DFT results

GGA-PBE gives ScAg₂ (space group I4/mmm, No. 139) (on the lattice of ScCu2) a resistivity times mean free path, ρλ (in the basal plane) of 13.73 10⁻¹⁶ Ω m² and a resistivity times mean free path, ρλ (along c) of 17.40 10⁻¹⁶ Ω m².
MACE-MPA-0 (machine-learned potential) gives MnFeCo₂Ni₄ (space group Pmm2, No. 25) (+3.6% uniaxial strain along [001], other dimensions held) an energy relative to the unstrained cell of 11.95 meV/atom and a uniaxial stress, positive in tension of 9.081 GPa.
PET-OMat-S (machine-learned potential) gives L10 NiFe (space group P4/mmm) (+1% biaxial strain in the (110) plane) an energy relative to the unstrained cell of 1.339 meV/atom and a mean in-plane stress, positive in tension of 1.860 GPa.
RPBE predicts that Ba₂TiSnO₆ (space group P4/mmm, No. 123) has a hole mass (harmonic mean over directions) of 1.335 m_e.
SCAN predicts that W4S5Se3 (space group Pm) (+3% biaxial strain in the (001) plane) has an electron effective mass of 0.39 m_e.
PET-OMAD-S (machine-learned potential) predicts that rocksalt HfC (space group Fm3̄m, No. 225) has a volume of 12.2 Å³/atom.
Experiment gives CrTe (P63/mmc) a saturation moment per atom of 1.2 μB. r²SCAN predicts that NiAs-type CrTe (space group P63/mmc) has a magnetic moment of 2.00 μB/atom.
PBE+D3(BJ) gives ordered WS₀.₅Se₁.₅ (space group P3m1, No. 156) (+1% uniaxial strain along [1-100]) an energy relative to the unstrained cell of 0.974 meV/atom and a uniaxial stress, positive in tension of 1.879 GPa.
r²SCAN predicts that Mg3CdO4 (space group Pm-3m) (-1% biaxial strain in the (111) plane) has an electron effective mass of 0.29 m_e.
GFN1-xTB (tight binding) predicts that ordered Si₀.₅Ge₀.₅ (space group R3m, No. 160) has a volume of 23.1 Å³/atom.
optB88-vdW gives Sr3Hf2ZrO9 (space group P4/mmm) (+3% biaxial strain in the (001) plane) (remark: doubtful) a hole mass (harmonic mean over directions) of 1.290 m_e.
SevenNet-l3i5 (machine-learned potential) predicts that NiHfO₃ (space group R3c, No. 161) has a volume of 11.4 Å³/atom.
MACE-MPA-0 (machine-learned potential) gives Ba₃Fe₂O₅Te (space group P4/mmm, No. 123) a volume of 18.9 Å³/atom.
r²SCAN predicts that CuSbF4 (space group R-3m) has an electron effective mass of 1.15 m_e.
r2SCAN+D4 predicts that RbKCa₂F₆ (space group Fm3̄m, No. 225) (+3% uniaxial strain along [001], other dimensions held) has an electron effective mass of 0.54 m_e.
PBE+D3(BJ) gives tetragonal LaOBiS₂ an electron effective mass of 0.26 m_e.